First-principles data

Compound & Symmetry & Case & Theory & Remark & Result & expt. \\
\hline
NaPt3O4 & Pm-3n & C substituting for O, 1 in 16 & r²SCAN+D3(BJ)-ATM & - & density of states within about 0.4 eV of the Fermi level 0.174 states/eV per atom & - \\
Sr$_2$Mg$_5$In$_3$ & No. 115 & neutral antisite In on the Mg sublattice (site 4 of 4), 30 atoms per supercell, pure elements as reference & GGA-PBEsol & - & formation energy -0.7 eV & - \\
Ba3Hf2ZrO9 & P-3m1 & neutral Ba vacancy (site 1 of 2), 45-atom cell & r²SCAN+D3(BJ)-ATM & - & net spin moment of the cell 2 μB; largest spin moment on one atom 0.111 μB & - \\
Zr$_4$Ag & No. 139 & neutral interstitial C, 25-atom supercell & r²SCAN & - & density of states within about 0.4 eV of the Fermi level 0.912 states/eV per atom & - \\
Ta$_2$NbCN$_2$ & No. 156 & W substituting for Nb, 1 of 4 replaced & r²SCAN & - & lattice constant a 2.965 Å; lattice constant c 8.611 Å; mean distance from the doped site to its 6 nearest neighbours 2.221 Å; change in volume per atom -0.790 % & - \\
K$_2$TiBr$_4$I$_2$ (001) & No. 12 & t$_{film}$ = 12.5 Å & GGA-PBEsol & - & ionization energy 6.0 eV & - \\
TlHfS$_2$F & No. 11 & - & GGA-PBEsol & - & bulk modulus 32 GPa & - \\
Ga$_4$AsSb$_3$ & No. 115 & - & r²SCAN & - & calculated widest gap near the Fermi level 0.324 eV; calculated gap between filled and empty levels 0.324 eV & GaAs0.25Sb0.75 (alloy, F-43m): band gap = 0.68 eV (polycrystal, 300 K, optical) \\
Ti$_3$TaIn$_2$ & No. 123 & Hf substituting for Ta, 1 of 4 replaced & GGA-PBEsol & - & substitution energy 0.4 eV & - \\
YZr$_4$O$_9$ & No. 1 & - & r²SCAN & - & lattice constant a 5.196 Å; lattice constant b 6.051 Å; lattice constant c 6.310 Å & - \\
Rb$_3$NaRu$_2$O$_8$ & No. 164 & F substituting for O (2-fold site), 1 of 24 replaced & RS-DDH & doubtful & calculated widest gap near the Fermi level 3.546 eV; calculated gap between filled and empty levels 3.546 eV & - \\
RhCo & P2/m & (001) surface, 12.6 Å film & GGA-PBEsol & - & surface energy 2.3 J/m2 & - \\